First-principles data

When Sn₄Si₇C (space group P3m1, no. 156) is calculated with MGGAC, the average DOS within approximately ±0.4 eV of the Fermi level is 0.077 states/eV per atom. When Os3O6Br5Cl (space group Fmm2) (-1% uniaxial strain along [100]) is calculated with rev-vdW-DF2, the average DOS within approximately ±0.4 eV of the Fermi level is 0.682 states/eV per atom, the energy relative to the unstrained structure is 0.785 meV per atom and the σ (uniaxial, tension positive) is -1.157 GPa. When TaMo₂PtSe₈ (space group P2/m, no. 10) is calculated with GFN1-xTB (tight binding), the average DOS within approximately ±0.4 eV of the Fermi level is 0.688 states/eV per atom. We ran rev-vdW-DF2 on ordered Zr₀.₅Ti₀.₅Te₂ (space group Cmc2₁, no. 36) (at p = 1.5 GPa) and found that its average DOS within approximately ±0.4 eV of the Fermi level is 0.625 states/eV per atom. We ran HSE12s on Co₂PdPtNi₈ (space group C2/m, no. 12) and found that its average DOS within approximately ±0.4 eV of the Fermi level is 0.237 states/eV per atom, its electron spin polarization in an energy window around E_F is -20.11 % and its largest local magnetic moment (spin contribution) is 2.578 μB. When C₁₀H₆Br₂AuI₄N₂ (space group P1̄, no. 2) is calculated with rVV10 (remark: doubtful: the average over energy may be far from the value at the Fermi level itself, and can even change the other way), the average DOS within approximately ±0.4 eV of the Fermi level is 0.113 states/eV per atom. When HfZr2Mg3 (space group I4/mmm) (-3% biaxial strain in the (110) plane, other dimensions held) is calculated with GGA-PBEsol, the average DOS within approximately ±0.4 eV of the Fermi level is 0.684 states/eV per atom, the energy relative to the unstrained structure is 20.25 meV per atom and the avg. in-plane stress (+ = tension) is -5.521 GPa. We ran r²SCAN on NbMo₂Mn₆Si₃ (space group C2/m, no. 12) and found that its average DOS within approximately ±0.4 eV of the Fermi level is 0.702 states/eV per atom. We ran r²SCAN on SrCuO₆I (space group P3̄1c, no. 163) and found that its average DOS within approximately ±0.4 eV of the Fermi level is 0.551 states/eV per atom and its energy per atom referenced to the P312 atomic arrangement is -0.214 meV per atom. We ran GGA-PBEsol on Cd7S5SeTe (space group R3m) and found that its average DOS within approximately ±0.4 eV of the Fermi level is 0.136 states/eV per atom. When ZnNiO₂ (space group R3m, no. 160) (uudd state) is calculated with WC, the average DOS within approximately ±0.4 eV of the Fermi level is 0.718 states/eV per atom, the largest local magnetic moment (spin contribution) is 1.272 μB and the total energy relative to the ferromagnetically initialised calculation is 109.8 meV per Ni atom. When Y₂Mo₂O₇ (space group Fd3̄m, no. 227) (at p = 15 GPa) is calculated with r²SCAN, the average DOS within approximately ±0.4 eV of the Fermi level is 0.213 states/eV per atom, the electron spin polarization in an energy window around E_F is 99.69 % and the largest local magnetic moment (spin contribution) is 1.742 μB.